Calculated properties

Calculations on Au_Cu in NbPtCu4 (F-43m, cubic) (1 in 16) with MACE-MPA-0 (machine-learned potential) yield a substitutional energy of 0.47 eV.

With r2SCAN+SOC, we obtain for NbWMo (I4mm, tetragonal) an enthalpy of formation of -0.08 eV per atom.

With r2SCAN+SOC, we obtain for the (100) surface of VPt4 (I4/m) (9.2 Å film) (remark: doubtful: it includes the strain energy of another functional's geometry) an E_surf of 2.49 J/m^2.

With SCAN+rVV10, we obtain for Ba5SnS6(010) surface (C2/m, monoclinic) (19.9 Å film) an IP of 3.22 eV.

With PBEsol, we obtain for neutral Cu_Ru in RuCu2O5 (C2/m, monoclinic) (32-atom cell) a N(E) within ~0.4 eV of EF of 0.614 states/eV per atom.

Calculations on SrPdAuSn2 (P4/nmm) with PBEsol yield a N(E) within ~0.2 eV of EF of 0.425 states/eV per atom.

Calculations on BaBi2O4 (R-3m, rhombohedral) with SevenNet-0+D3(BJ) (machine-learned potential) yield an enthalpy of formation of -1.74 eV per atom.

Calculations on Mg2ZrTi (P4mm, tetragonal) with SCAN+rVV10 (remark: doubtful: it includes the strain energy of another functional's geometry) yield an enthalpy of formation of 0.02 eV per atom.

Calculations on CsKAs2F8 (C2, monoclinic) with B1WC yield a calculated electronic band gap of 6.09 eV.

Calculations on neutral V_F (site 2 of 3) in a sheet of AuCoF6 (32-atom cell) with HSE06 yield a calculated largest energy gap near the Fermi level of 2.108 eV, a calculated HOMO-LUMO energy gap ΔEHL of 0.852 eV, a net spin magnetic moment per cell of 15 μB and a max. atomic spin moment ms of 3.140 μB.

Calculations on Ca2Mg3La(101) surface (P4/mmm, tetragonal) (11.1 Å film) with MS-PBEl (remark: doubtful: it includes the strain energy of another functional's geometry) yield an E_surf of 0.73 J/m^2.

With HSE12s, we obtain for Ir substituting for Nb (site 1 of 3) in NbSe2 (P-6m2) (1 in 12) a N(E) within ~0.4 eV of EF of 0.601 states/eV per atom.

With TASK, we obtain for Li2BaSrSb2(11-20) surface (P-3m1, trigonal) (4.8 Å film) an IP of 2.84 eV.

Calculations on Sr2TaNbO6 (P4/mmm, tetragonal) with r2SCAN yield a lattice constant a of 4.034 angstrom and a c of 8.079 angstrom.

Calculations on Rb2In2As2O(010) surface (C2/m, monoclinic) (4.3 Å film) with r2SCAN yield an IP of 2.66 eV.

With LDA, we obtain for HfTaSi(100) surface (P4/nmm, tetragonal) (11.3 Å film) an electron work function of 3.97 eV.